First-principles data

With r2SCAN+rVV10, we obtain for trigonal GdLaCs$_{2}$S$_{4}$ (P$\bar{3}$m1, #164) a magnitude of e²qQ/h at the La site of 20.2 MHz, a maximum lanthanum nuclear quadrupole resonance (NQR) frequency of 4.33 MHz, an electric field gradient V$_{zz}$ at Gd of 7.84 ×10²¹ V/m², an asymmetry parameter of the electric field gradient at Gd of 0.00, a magnitude of e²qQ/h at the Gd site of 241 MHz and a maximum gadolinium nuclear quadrupole resonance (NQR) frequency of 120 MHz. Calculations on hexagonal Ga$_{3}$Zn$_{2}$Ba (P6/mmm, #191) with DFT (r2SCAN) yield a magnitude of e²qQ/h at the Zn site of 10.9 MHz, a maximum zinc nuclear quadrupole resonance (NQR) frequency of 3.28 MHz, an electric field gradient V$_{zz}$ at Ga of 2.66 ×10²¹ V/m², an asymmetry parameter of the electric field gradient at Ga of 0.91, a magnitude of e²qQ/h at the Ga site of 11.0 MHz and a maximum gallium nuclear quadrupole resonance (NQR) frequency of 6.21 MHz. With DFT (r2SCAN), we obtain for tetragonal Au$_{2}$CaS$_{2}$ (I4$_{1}$/amd, #141) a magnitude of e²qQ/h at the S site of 12.5 MHz and a maximum sulfur nuclear quadrupole resonance (NQR) frequency of 6.41 MHz. Calculations on tetragonal GaNi$_{4}$Ca$_{2}$P$_{3}$ (P$\bar{4}$m2, #115) with DFT (r2SCAN) yield a magnitude of e²qQ/h at the Ga site of 36.6 MHz and a maximum gallium nuclear quadrupole resonance (NQR) frequency of 18.3 MHz. With DFT (r2SCAN), we obtain for Na2Cu2Zr3S8 (C2/m) a magnitude of e²qQ/h at the Cu site of 3.76 MHz and a maximum copper nuclear quadrupole resonance (NQR) frequency of 2.05 MHz. With DFT (r2SCAN), we obtain for Ta4NiAl (P4/mcc) a magnitude of e²qQ/h at the Ni site of 28.8 MHz, a maximum nickel nuclear quadrupole resonance (NQR) frequency of 14.4 MHz, an electric field gradient V$_{zz}$ at Al of 0.66 ×10²¹ V/m², an asymmetry parameter of the electric field gradient at Al of 0.00, a magnitude of e²qQ/h at the Al site of 2.32 MHz and a maximum aluminum nuclear quadrupole resonance (NQR) frequency of 0.697 MHz. Calculations on Cs3Na2I3Br2 (I4/mmm) with r2SCAN+rVV10 yield a magnitude of e²qQ/h at the Br site of 1.96 MHz and a maximum bromine nuclear quadrupole resonance (NQR) frequency of 0.982 MHz. Calculations on orthorhombic ZnMgBaS$_{3}$ (Cmcm, #63) with DFT (r2SCAN) yield a magnitude of e²qQ/h at the Mg site of 0.971 MHz, a maximum magnesium nuclear quadrupole resonance (NQR) frequency of 0.259 MHz, an electric field gradient V$_{zz}$ at Zn of -3.56 ×10²¹ V/m², an asymmetry parameter of the electric field gradient at Zn of 0.34, a magnitude of e²qQ/h at the Zn site of 10.5 MHz and a maximum zinc nuclear quadrupole resonance (NQR) frequency of 3.08 MHz. Calculations on C13H19ClGeN2 (P-1) with r2SCAN+rVV10 yield a magnitude of e²qQ/h at the Cl site of 25.5 MHz and a maximum chlorine nuclear quadrupole resonance (NQR) frequency of 12.8 MHz. With DFT (r2SCAN), we obtain for tetragonal IrSc$_{2}$Ge$_{2}$ (P4/mbm, #127) a magnitude of e²qQ/h at the Ge site of 36.9 MHz and a maximum germanium nuclear quadrupole resonance (NQR) frequency of 6.01 MHz. Calculations on monoclinic CsIBr$_{4}$ (C2/c, #15) with r2SCAN+rVV10 yield a magnitude of e²qQ/h at the I site of 2586 MHz and a maximum iodine nuclear quadrupole resonance (NQR) frequency of 776 MHz. Calculations on tetragonal ZnPt$_{4}$Ca$_{2}$Ge$_{3}$ (P$\bar{4}$m2, #115) with DFT (r2SCAN) yield a magnitude of e²qQ/h at the Zn site of 3.08 MHz and a maximum zinc nuclear quadrupole resonance (NQR) frequency of 0.923 MHz. Calculations on hexagonal LaAu$_{3}$(CN)$_{6}$·3H$_{2}$O (P6$_{3}$/mcm, #193) with r2SCAN+rVV10 yield a magnitude of e²qQ/h at the N site of 3.35 MHz, a maximum nitrogen nuclear quadrupole resonance (NQR) frequency of 2.58 MHz, an electric field gradient V$_{zz}$ at H of 3.74 ×10²¹ V/m², an asymmetry parameter of the electric field gradient at H of 0.14, a magnitude of e²qQ/h at the H site of 0.258 MHz and a maximum hydrogen nuclear quadrupole resonance (NQR) frequency of 0.203 MHz. Calculations on tetragonal GaAuCu (P4$_{2}$/mmc, #131) with DFT (r2SCAN) yield a magnitude of e²qQ/h at the Ga site of 65.0 MHz and a maximum gallium nuclear quadrupole resonance (NQR) frequency of 32.8 MHz. Calculations on monoclinic NiCuTe$_{4}$ (C2/m, #12) with DFT (r2SCAN) yield a magnitude of e²qQ/h at the Ni site of 2.02 MHz and a maximum nickel nuclear quadrupole resonance (NQR) frequency of 1.01 MHz. Calculations on orthorhombic Co$_{2}$Zr$_{2}$Si (Cmmm, #65) with DFT (r2SCAN) yield a magnitude of e²qQ/h at the Co site of 89.0 MHz, a maximum cobalt nuclear quadrupole resonance (NQR) frequency of 18.9 MHz, an electric field gradient V$_{zz}$ at Si of -6.56 ×10²¹ V/m² and an asymmetry parameter of the electric field gradient at Si of 0.76. Calculations on tetragonal LuB$_{2}$C$_{2}$ (P4/mbm, #127) with DFT (r2SCAN) yield a magnitude of e²qQ/h at the B site of 1.34 MHz, a maximum boron nuclear quadrupole resonance (NQR) frequency of 0.679 MHz, an electric field gradient V$_{zz}$ at C of 1.77 ×10²¹ V/m² and an asymmetry parameter of the electric field gradient at C of 0.26. With DFT (r2SCAN), we obtain for tetragonal Sn$_{2}$Ru$_{2}$CaB (P4/mmm, #123) a magnitude of e²qQ/h at the Ru site of 48.6 MHz, a maximum ruthenium nuclear quadrupole resonance (NQR) frequency of 13.5 MHz, an electric field gradient V$_{zz}$ at Sn of 3.03 ×10²¹ V/m², an asymmetry parameter of the electric field gradient at Sn of 0.00, an electric field gradient V$_{zz}$ at B of 2.01 ×10²¹ V/m² and an asymmetry parameter of the electric field gradient at B of 0.00. With DFT (r2SCAN), we obtain for SrMg2RhGa (P4/mmm) a magnitude of e²qQ/h at the Mg site of 17.9 MHz, a maximum magnesium nuclear quadrupole resonance (NQR) frequency of 5.29 MHz, an electric field gradient V$_{zz}$ at Rh of -5.06 ×10²¹ V/m², an asymmetry parameter of the electric field gradient at Rh of 0.00, an electric field gradient V$_{zz}$ at Ga of -18.0 ×10²¹ V/m² and an asymmetry parameter of the electric field gradient at Ga of 0.00. Calculations on BiAs (R3m) with r2SCAN+rVV10 yield a magnitude of e²qQ/h at the As site of 20.2 MHz and a maximum arsenic nuclear quadrupole resonance (NQR) frequency of 10.1 MHz. With DFT (r2SCAN), we obtain for NaAu(SO4)2 (P21/c) a magnitude of e²qQ/h at the S site of 9.46 MHz and a maximum sulfur nuclear quadrupole resonance (NQR) frequency of 5.03 MHz. Calculations on hexagonal In$_{3}$Ag$_{2}$Y$_{3}$ (P$\bar{6}$2m, #189) with DFT (r2SCAN) yield a magnitude of e²qQ/h at the In site of 187 MHz and a maximum indium nuclear quadrupole resonance (NQR) frequency of 31.2 MHz. With DFT (r2SCAN), we obtain for cubic Pt$_{3}$Li$_{2}$B (P4$_{3}$32, #212) a magnitude of e²qQ/h at the B site of 0.748 MHz and a maximum boron nuclear quadrupole resonance (NQR) frequency of 0.374 MHz. With DFT (r2SCAN), we obtain for Hf4ON (P21/c) a magnitude of e²qQ/h at the N site of 0.262 MHz and a maximum nitrogen nuclear quadrupole resonance (NQR) frequency of 0.244 MHz.